With optB88-vdW//r2SCAN+rVV10, we obtain for the reaction HfCp(NMe2)3 → C11H22HfN3* + H* (by C-H scission; HfCp(NMe2)3 = (cyclopentadienyl)tris(dimethylamido)hafnium) at a full inhibitor layer of ethanol (bound by EtOH → C2H5O* + ½ H2; 5.7 per nm²) on bare Ru(0001) (1.57 nm² cell) (remark: not checked against measurements; an unconfirmed saddle; the inhibitors move aside, over an unknown barrier) a transition-state level, with the zero of energy at the separated reactants of 0.97 eV, a surface reaction barrier starting from the adsorbed state of 1.79 eV and a TS energy on the inhibited surface relative to that on the uninhibited surface, each at its best site of 3.14 eV.
With optB88-vdW//r2SCAN+rVV10, we obtain for the reaction O-H* + Hf(NMe2)4 → O-Hf(NMe2)3* + HNMe2 (Hf(NMe2)4 = tetrakis(dimethylamido)hafnium) at a full inhibitor layer of 3-hexyne (bound by hexyne + H* → C6H11*; 2.5 per nm²) on a-HfO₂ with an OH site density of 6.7 sites/nm² (supercell area of 1.19 nm²) (remark: not checked against measurements; a surface atom is drawn up, over an unknown barrier; an unconfirmed saddle; one patch of a glass that a learned potential made; the top may be a constrained point on the way into the layer) a transition-state level, with the zero of energy at the separated reactants of 0.52 eV, a surface reaction barrier starting from the adsorbed state of 1.53 eV and a TS energy on the inhibited surface relative to that on the uninhibited surface, each at its best site of 2.53 eV.
With optB88-vdW//r2SCAN+rVV10, we obtain for the reaction RuCp2 → C10H9Ru* + H* (by C-H scission, on the surface's metal atoms; RuCp2 = bis(cyclopentadienyl)ruthenium) at a full inhibitor layer of acetylacetone (enol) (bound by Hacac → C5H7O2* + ½ H2; 3.4 per nm²) on bare (100) face of TiN (supercell area of 1.78 nm²) (remark: not checked against measurements; from a constrained structure, not a true saddle) a transition-state level, with the zero of energy at the separated reactants of 5.11 eV, a surface reaction barrier starting from the adsorbed state of 5.83 eV and a TS energy on the inhibited surface relative to that on the uninhibited surface, each at its best site of 4.43 eV.
With optB88-vdW//r2SCAN+rVV10, we obtain for the reaction [C2H3O2]* + Ru(tmm)(CO)3 → [C2H3O2]Ru(tmm)(CO)2* + CO (Ru(tmm)(CO)3 = tricarbonyl(trimethylenemethane)ruthenium) at a full inhibitor layer of acetic acid (bound by AcOH + OH* → C2H3O2* + H2O; 3.9 per nm²), less one molecule per cell, on a-Ta₂O₅ with an OH site density of 4.7 sites/nm² (supercell area of 1.27 nm²) (remark: not checked against measurements; from a constrained structure, not a true saddle; one patch of a glass that a learned potential made; the slab has a lower form) a transition-state level, with the zero of energy at the separated reactants of 0.45 eV and a surface reaction barrier starting from the adsorbed state of 1.83 eV.
Calculations on the reaction MoOCl4 → MoOCl3* + Cl* at a full inhibitor layer of aniline (bound by aniline → C6H6N* + ½ H2; 2.0 per nm²) on clean W(110) (supercell area of 1.48 nm²) with optB88-vdW//r2SCAN+rVV10 (remark: not checked against measurements) yield a transition-state level, with the zero of energy at the separated reactants of -4.45 eV, a surface reaction barrier starting from the adsorbed state of 0.69 eV and a final-state energy with products adsorbed, relative to reactants at infinite separation of -4.74 eV.
With rev-vdW-DF2//r2SCAN+rVV10, we obtain for the reaction HfCl4 → HfCl3* + Cl* at a full inhibitor layer of bis(dimethylamino)dimethylsilane (bound by SiMe2(NMe2)2 → SiC6H17N2* + ½ H2; 1.2 per nm²), less one molecule per cell, on bare Pt(111) (1.67 nm² cell) (remark: not checked against measurements; an unconfirmed saddle) a transition-state level, with the zero of energy at the separated reactants of -1.60 eV, a surface reaction barrier starting from the adsorbed state of 0.38 eV and a TS energy on the inhibited surface relative to that on the uninhibited surface, each at its best site of -0.39 eV.
With rev-vdW-DF2 on r2SCAN+rVV10 geometries, we obtain for the reaction P=O + NH3 → P(NH2)-OH of one molecule with one P=O bond in phosphosilicate glass with one P to eight Si (modelled as Si32P4O74) (at one 1.46 Å bond picked as typical, with the attacked P bonded to O at 1.46, O at 1.55, O at 1.57 and O at 1.58 Å, and the double bond's O to 1 P) (remark: barely checked against measurements; the glass is a bond-switching model; probably about 0.2 eV too low, to judge by coupled cluster on molecules) a reaction barrier measured from the free molecule and the empty glass of 1.39 eV.
Calculations on the reaction [C6H4N3]* + RuO4 → [C6H4N3]O2RuO2* at a full inhibitor layer of benzotriazole (bound by benzotriazole + OH* → C6H4N3* + H2O; 2.1 per nm²), less one molecule per cell, on a-SiO₂ with an OH site density of 4.1 sites/nm² (supercell area of 1.45 nm²) with rev-vdW-DF2//r2SCAN+rVV10 (remark: not checked against measurements; a higher saddle may lie on the way; an unconfirmed saddle; one patch of a glass that a learned potential made; the reference layer relaxed to a lower form; the slab has a lower form) yield a transition-state level, with the zero of energy at the separated reactants of 0.27 eV and a surface reaction barrier starting from the adsorbed state of 0.65 eV.
Calculations on the reaction [C11H19O2]* + HfCp(NMe2)3 → NMe2* + [C11H19O2]Hf(C5H5)(NMe2)2 (HfCp(NMe2)3 = (cyclopentadienyl)tris(dimethylamido)hafnium) at a full inhibitor layer of 2,2,6,6-tetramethyl-3,5-heptanedione (enol) (bound by Hthd + NH2* → C11H19O2* + NH3; 1.7 per nm²), less one molecule per cell, on amorphous Si₃N₄ surface with 4.3 NH₂ nm⁻² and 4.3 NH nm⁻² (supercell area of 1.16 nm²) with HSE06-D3(BJ)//r2SCAN+rVV10 (remark: not checked against measurements; from a constrained structure, not a true saddle; its edge-sharing tetrahedra may be unusually reactive; one patch of a glass that a learned potential made; the reference layer relaxed to a lower form; the slab has a lower form) yield a transition-state level, with the zero of energy at the separated reactants of 4.58 eV and a surface reaction barrier starting from the adsorbed state of 5.57 eV.
With r2SCAN+rVV10, we obtain for the reaction B-N + NH3 → B-NH2 + H-N of one molecule with one B-N bond in non-crystalline SiBCN with 8 atom % H (represented by Si₂₈B₂₄N₅₄C₈H₁₀) (for cleavage of one 1.46 Å bond selected for a low saddle-point energy, between the attacked B (bonded to 1 N, 2 C) and the leaving N (bonded to 1 B, 2 Si, at 98° and 130° to the bond)) (remark: barely checked against measurements; the glass is a bond-switching model; this glass's gap and easiest reactions may be those of defects; probably about 0.2 eV too low, to judge by coupled cluster on molecules; the attacked bond doesn't fully break) a reaction barrier measured from the free molecule and the empty glass of -0.09 eV and a barrier to reaction from the molecule's energetically most favourable state beside the bond of 1.23 eV.
With r2SCAN+rVV10, we obtain for the reaction RuO4 → RuO3* + O* at a full inhibitor layer of 1-hexyne (bound by BuCCH → C6H9* + ½ H2; 6.1 per nm²) on clean Cu(111) (supercell area of 1.48 nm²) (remark: not checked against measurements; from a constrained structure, not a true saddle; the inhibitors move aside, over an unknown barrier; the top may be a constrained point on the way into the layer) a transition-state level, with the zero of energy at the separated reactants of -0.05 eV and a TS energy on the inhibited surface relative to that on the uninhibited surface, each at its best site of 2.76 eV.
With r2SCAN+rVV10, we obtain for the reaction [C6H6N]* + WCl5 → Cl* + [C6H6N]WCl4 at a full inhibitor layer of aniline (bound by aniline + OH* → C6H6N* + H2O; 4.5 per nm²) on a-Al₂O₃ with an OH site density of 7.2 sites/nm² (supercell area of 1.11 nm²) (remark: not checked against measurements; one patch of a glass that a learned potential made; the slab has a lower form; the top may be a constrained point on the way into the layer) a transition-state level, with the zero of energy at the separated reactants of 1.86 eV and a surface reaction barrier starting from the adsorbed state of 2.31 eV.
With optB88-vdW//r2SCAN+rVV10, we obtain for the reaction [C5H7O2]* + Ru(tmm)(CO)3 → [C5H7O2]Ru(tmm)(CO)2* + CO (Ru(tmm)(CO)3 = tricarbonyl(trimethylenemethane)ruthenium) at a full inhibitor layer of acetylacetone (enol) (bound by Hacac + OH* → C5H7O2* + H2O; 3.0 per nm²), less one molecule per cell, on hydroxylated monoclinic ZrO₂(-111) with 4.5 bridging OH nm⁻² (supercell area of 1.33 nm²) (remark: not checked against measurements; from a constrained structure, not a true saddle; the reference layer relaxed to a lower form) a transition-state level, with the zero of energy at the separated reactants of 1.54 eV and a surface reaction barrier starting from the adsorbed state of 2.29 eV.
With r2SCAN+rVV10, we obtain for the etch step *InF4 + *O + HF(g) + HF(g) → *InF4-F + *O-H + HF(g) (HF splitting its H-F bond over InF4 and O, with a second HF as the proton's relay) on F-terminated bixbyite In₂O₃(111) (10.1 F nm⁻²) (cell area 1.78 nm²) (remark: not checked against measurements; a barrierless path may exist; a higher saddle may lie on the way; the saddle covers only a later part of the step; the saddle may be that of another motion; the surface has many forms, and lower ones may exist) a relative energy of the transition state, with the separated reactants as zero of -1.57 eV.
With r2SCAN+rVV10, we obtain for the reaction Si-O + H2 → Si-H + H-O of one molecule with one Si-O bond in OSG network (SiCOH) of composition Si₂₇C₁₈O₄₅H₅₄ with 1.5 silicon atoms per CH3 group (single site chosen for a low-energy transition state: bond length 1.63 Å, Si under attack with 3 O and 1 C neighbors, departing O with 2 Si neighbors and a bond angle of 134°) (remark: barely checked against measurements; the glass is a bond-switching model; probably about 0.2 eV too low, to judge by coupled cluster on molecules) a reaction barrier measured from the free molecule and the empty glass of 2.42 eV and a barrier to reaction from the molecule's energetically most favourable state beside the bond of 2.36 eV.
With optB88-vdW//r2SCAN+rVV10, we obtain for the reaction Mo(CO)6 → Mo(CO)5* + CO* at a full inhibitor layer of HCOOH (bound by HCOOH → CHO2* + ½ H2; 7.2 per nm²) on clean Mo(110) (supercell area of 1.54 nm²) (remark: not checked against measurements; the inhibitors move aside, over an unknown barrier) a transition-state level, with the zero of energy at the separated reactants of 2.80 eV, a surface reaction barrier starting from the adsorbed state of 3.28 eV, a TS energy on the inhibited surface relative to that on the uninhibited surface, each at its best site of 7.12 eV and a final-state energy with products adsorbed, relative to reactants at infinite separation of 0.94 eV.
With rev-vdW-DF2 on r2SCAN+rVV10 geometries, we obtain for the reaction B-O + HF → B-F + H-O of one molecule with one B-O bond in BPSG with an atomic ratio B:P:Si = 3:2:14 (modeled as Si₂₈B₆P₄O₇₅) (for one 1.36 Å bond taken as typical, with O (linking 1 B and 1 Si at 124°) displaced from the attacked B (3-fold coordinated by O)) (remark: barely checked against measurements; the glass is a bond-switching model; probably about 0.2 eV too low, to judge by coupled cluster on molecules; the attacked bond doesn't fully break) a reaction barrier measured from the free molecule and the empty glass of 0.82 eV and a barrier to reaction from the molecule's energetically most favourable state beside the bond of 1.18 eV.
Calculations on the reaction Ge-O + H2O → Ge-OH + H-O of one molecule with one Ge-O bond in non-crystalline GeO₂ (one bond selected for low TS and product energies, r = 1.77 Å, CN(attacked Ge) = 4 O, CN(leaving O) = 2 Ge, angle at the leaving atom 114°) with r2SCAN+rVV10 (remark: barely checked against measurements; a learned potential made the glass; probably about 0.2 eV too low, to judge by coupled cluster on molecules) yield a reaction barrier measured from the free molecule and the empty glass of -0.13 eV and a barrier to reaction from the molecule's energetically most favourable state beside the bond of 0.54 eV.
With r2SCAN+rVV10, we obtain for the reaction Si-Si + HF → Si-F + H-Si of one molecule with one Si-Si bond in a-SiOₓ (x = 1.75, Si₄₀O₇₀ model) (mean of representative bonds, n = 3) (remark: barely checked against measurements; the glass is a bond-switching model; probably about 0.2 eV too low, to judge by coupled cluster on molecules; many such bonds gave no path) a reaction barrier measured from the free molecule and the empty glass of 1.48 eV and a barrier to reaction from the molecule's energetically most favourable state beside the bond of 1.81 eV.
Calculations on the reaction Si-CH3 + NH3 → Si-NH2 + CH4 of one molecule with one Si-CH3 bond in non-crystalline SiC hydrogenated to 42 at.% H (cell formula Si₄₀C₄₄H₆₀) (mean of representative bonds, n = 3) with r2SCAN on r2SCAN+rVV10 geometries (remark: barely checked against measurements; the glass is a bond-switching model; probably about 0.2 eV too low, to judge by coupled cluster on molecules) yield a reaction barrier measured from the free molecule and the empty glass of 2.86 eV and a barrier to reaction from the molecule's energetically most favourable state beside the bond of 2.60 eV.
With rev-vdW-DF2 on r2SCAN+rVV10 geometries, we obtain for the reaction Si-N + HCl → Si-Cl + H-N of one molecule with one Si-N bond in non-crystalline SiOCN with 11 atom % H (represented by Si₄₀O₄₀N₁₈C₁₀H₁₄) (attack on Si bonded to 2 O and 2 N, at one 1.69 Å bond chosen for a low-energy TS, the leaving N linked to 1 H and 2 Si with angles of 117° and 135° to that bond) (remark: barely checked against measurements; the glass is a bond-switching model; probably about 0.2 eV too low, to judge by coupled cluster on molecules; the highest of 2 saddles; the attacked bond doesn't fully break; a higher saddle may lie on the way) a reaction barrier measured from the free molecule and the empty glass of 0.29 eV and a barrier to reaction from the molecule's energetically most favourable state beside the bond of 0.83 eV.